* Nb(110) bonded to Nb2O5(111): r2SCAN+rVV10 with HSE06 band edges electron barrier 0.32 eV
* film of Ta2B(101) on TiO2(100) (P4_2/mnm): r2SCAN+rVV10 with HSE06 band edges (remark: this method failed a lab check: a barrier's change between two metals on one substrate) electron barrier 0.45 eV, hole barrier 2.92 eV
* P63/mmc Ru(0001) on P42/mnm GeO2(100): r2SCAN+rVV10 with HSE06 band edges (remark: this method failed a lab check: a barrier's change between two metals on one substrate) electron barrier 0.36 eV, hole barrier 3.39 eV
* film of NbAs2(10-1) on YAlO3(110): r2SCAN+rVV10 with HSE06 band edges (remark: this method failed a lab check: a barrier's change between two metals on one substrate) electron barrier 3.47 eV, hole barrier 3.89 eV
* Si(111) contacted by Cr3Si, with Pd segregated at the interface: r2SCAN with HSE06 band edges (remark: this method failed its lab check) electron barrier 0.48 eV, hole barrier 0.64 eV
* film of Pd2B(110) on cubic CuI(110): r2SCAN+rVV10 with HSE06 band edges (remark: this method failed a lab check: a barrier's change between two metals on one substrate) electron barrier 1.97 eV, hole barrier 0.58 eV
* film of Ag(111) on YN(100): r2SCAN+rVV10 with HSE06 band edges (remark: this method failed a lab check: a barrier's change between two metals on one substrate) electron barrier -0.06 eV, hole barrier 1.13 eV
* film of PtTe(0001) on AlNbO4(001): r2SCAN+rVV10 with HSE06 band edges (remark: this method failed a lab check: a barrier's change between two metals on one substrate) electron barrier 1.67 eV, hole barrier 3.45 eV